crystal; symmetry; case; theory; remark; surface energy [J/m2]
Na2SnSe3; #14; (1 0 0) slab; r2SCAN+rVV10; -; 0.25
alpha-cesium antimony chloride; #164; (10-10) slab; r2SCAN+rVV10; -; 0.18
CoCN2 (cobalt carbodiimide); #194; (21-30) slab; r2SCAN; -; 0.64
K2SnTe3; #64; (1 1 1) slab; r2SCAN; -; 0.26
ScPt2Sn; #225; (3 3 1) slab; r2SCAN; -; 1.08
cubic Laves phase ZrFe2; -; (2 1 0) slab; r2SCAN; -; 2.51
CaBiO3; #14; (1 0 -3) slab; r2SCAN+rVV10; may be polar; 1.00
Hf2Zr6N; #164; (11-21) slab; r2SCAN; -; 2.05
Tl9SbTe6; I4; (213) surface; r2SCAN+rVV10; -; 0.38
BaCu2GeS4; #152; (0001) slab; r2SCAN; -; 0.56
Li3Cu8; #2; (-2 1 1) slab; r2SCAN; -; 1.23
PbLa5Te4; #87; (1 1 0) slab; r2SCAN+rVV10; -; 0.79
Rb6PdSn2; R-3m; (0001) surface; r2SCAN; -; 0.15
Heusler ScPd2Al; #225; (1 1 0) slab; LDA; -; 1.53
Tl3Cu3Ta2S8; #5; (2 0 -1) slab; r2SCAN; -; 0.15
Ni2ZrGe; P63/mmc; (10-16) surface; r2SCAN; -; 2.13
HoGa6; #125; (1 0 1) slab; r2SCAN; -; 0.88
MnZrO3; #161; (10-14) slab; r2SCAN+U; may be polar; 1.57
Rh3Pd; #123; (1 0 2) slab; r2SCAN; -; 2.07
C49 titanium digermanide; -; (1 1 1) slab; r2SCAN; -; 1.18
ordered MgTe0.0625S0.9375; #217; (1 1 0) slab; r2SCAN; perhaps lowered by a distortion; 0.91
Ba2VO4; #14; (0 0 1) slab; r2SCAN; -; 0.59
A15 Zr3Au; -; (2 2 1) slab; r2SCAN; -; 1.90
CrCoGa2; Fm-3m; (211) surface; r2SCAN; -; 1.43
defect pyrochlore CsW2O6; -; (1 1 0) slab; r2SCAN; -; 0.69
Ag2InAlSe4; I-4; (102) surface; r2SCAN+rVV10; -; 0.54
MgZn3S4; P-43m; (100) surface; r2SCAN+rVV10; -; 0.89
ordered HgTe0.25S0.75; #31; (2 3 0) slab; r2SCAN+rVV10; -; 0.26
orthorhombic nickel orthoarsenate; -; (1 3 0) slab; r2SCAN+U+rVV10; -; 1.44
Cd2SnSiP4; #82; (2 1 1) slab; r2SCAN+rVV10; -; 0.95
La2Pt4B; #11; (1 0 -3) slab; r2SCAN; -; 1.04
Pd2SnTe; #187; (10-11) slab; r2SCAN+rVV10; -; 1.00